First-principles data

According to MACE-MPA-0 (machine-learned potential), AsGa<sub>2</sub>P [R-3m, #166] has a ΔH<sub>f</sub> of -0.1 eV atom⁻¹.

According to r²SCAN, Hf2TiNbN4 [I-4m2] has a ΔH<sub>f</sub> of -1.7 eV atom⁻¹.

In the lab, AsCu3S4 (phase not stated) shows a formation enthalpy of -172.2 kJ/mol (298 K, EMF). According to r²SCAN, tetragonal AsCu<sub>3</sub>S<sub>4</sub> has a ΔH<sub>f</sub> of -0.3 eV atom⁻¹.

According to GGA-PBE, Cu<sub>2</sub>Ga [I4/mmm, #139] has a ΔH<sub>f</sub> of -0.1 eV atom⁻¹.

According to GGA-PBEsol, In<sub>2</sub>Ti [P4/mmm, #123] has a ΔH<sub>f</sub> of -0.1 eV atom⁻¹.

At the LDA level, N<sub>3</sub>NbTa<sub>2</sub> [P-6m2, #187] (remark: doubtful: it includes the strain energy of another functional's geometry) shows a ΔH<sub>f</sub> of -1.6 eV atom⁻¹.

According to PBEsol+D3(BJ), BaMg<sub>2</sub>Sb<sub>2</sub> [P-3m1, #164] has a ΔH<sub>f</sub> of -0.8 eV atom⁻¹.

At the PET-OMAD-S (machine-learned potential) level, NaMg2 [Cmcm] shows a ΔH<sub>f</sub> of 0.1 eV atom⁻¹.

At the GGA-PBEsol level, AsFe<sub>4</sub>Nb<sub>4</sub>Sb<sub>3</sub> [P-43m, #215] shows a ΔH<sub>f</sub> of -0.4 eV atom⁻¹.

According to r²SCAN, NiAgCu2 [P4/mmm] has a ΔH<sub>f</sub> of 0.2 eV atom⁻¹.

At the MACE-MPA-0 (machine-learned potential) level, CsCl-type MgSc shows a ΔH<sub>f</sub> of 0.0 eV atom⁻¹.

At the GGA-PBE level, WCu [P4/nmm] shows a ΔH<sub>f</sub> of 0.3 eV atom⁻¹.

According to GGA-PBEsol, FeNbSb half-Heusler has a ΔH<sub>f</sub> of -0.4 eV atom⁻¹.

According to GGA-PBE, Hf<sub>3</sub>N<sub>4</sub>Zr [Pm-3m, #221] (remark: doubtful: it includes the strain energy of another functional's geometry) has a ΔH<sub>f</sub> of -1.9 eV atom⁻¹.

At the PET-MAD-S 1.6 (machine-learned potential) level, ZrTa3C4 [Pmmm] shows a ΔH<sub>f</sub> of -0.8 eV atom⁻¹.

According to PW91, CInTi<sub>2</sub> [P6<sub>3</sub>/mmc, #194] (remark: doubtful: it includes the strain energy of another functional's geometry) has a ΔH<sub>f</sub> of -0.7 eV atom⁻¹.

At the GGA-PBEsol level, CoAgAl3 [P3m1] shows a ΔH<sub>f</sub> of -0.3 eV atom⁻¹.

According to LDA, InN<sub>2</sub>Sc [P3m1, #156] has a ΔH<sub>f</sub> of -1.3 eV atom⁻¹.

At the GGA-PBEsol level, C<sub>4</sub>HfTa<sub>3</sub> [P4/mmm, #123] shows a ΔH<sub>f</sub> of -0.8 eV atom⁻¹.

At the PET-MAD-S 1.6 (machine-learned potential) level, InN<sub>3</sub>ScY [P3m1, #156] shows a ΔH<sub>f</sub> of -1.4 eV atom⁻¹.

In the lab, CdS (P63mc) shows a formation enthalpy of -154.56 kJ/mol (298 K). According to MS2, hexagonal CdS has a ΔH<sub>f</sub> of -0.6 eV atom⁻¹.

According to vdW-DF-cx, PtSiZr [F-43m, #216] has a ΔH<sub>f</sub> of -1.0 eV atom⁻¹.

At the PET-OMAD-S (machine-learned potential) level, Au<sub>7</sub>Nb [Im-3m, #229] shows a ΔH<sub>f</sub> of 0.1 eV atom⁻¹.

According to PET-MAD-S 1.6 (machine-learned potential), CuNaSi [P6<sub>3</sub>/mmc, #194] has a ΔH<sub>f</sub> of 0.1 eV atom⁻¹.